With r²SCAN, we obtain for an O atom (bonded to 1 In and 2 Zn; 3.51 Å from the defect) at interstitial H (charge -1; as H on metal; nearest metals Zn at 1.7 Å, Zn at 1.7 Å, Zn at 2.4 Å, Zn at 2.5 Å and Zn at 3.0 Å) in amorphous InGaZnO₄ quenched at 270 K/ps (remark: such values missed their lab check; a learned potential made the glass; usually not the lowest form at this charge) a ¹⁷O quadrupolar coupling constant C_Q of 4.91 MHz and an asymmetry ηQ of the quadrupole coupling tensor of 0.38.